Compound; Space group; Functional; Volume per atom [Å³ per atom]
KMgI3 (potassium magnesium iodide); Pnma; r2SCAN+rVV10; 35.5
RbBa4Zr4N8F; I4/mmm; DFT-r2SCAN; 19.0